| compound | system | functional | remark | transition level above valence band of amorphous InGaZnO4 (+5/+2) [eV] |
|---|---|---|---|---|
| V_O with added N near the a-SiO2/a-InGaZnO4 interface (model 2) | distance from interface 2 into the amorphous InGaZnO4: 1.3 Å | TASK | one site in one model; the glass itself may hold the carrier; the defect moves or rebonds away from this site; includes a wider rearrangement of the stack; an unsure charge correction; the same calculation in HSE06 missed its lab check | 0.75 |